LDA run on Cd₇S₅Se₂ (R3m, rhombohedral), neutral Cd vacancy defect (Vac_Cd) (site 4 of 7), 42-atom host supercell, chemical potentials taken from the elemental phases (remark: doubtful: it includes the strain energy of another functional's geometry) finished: ΔE_f = 4.3 eV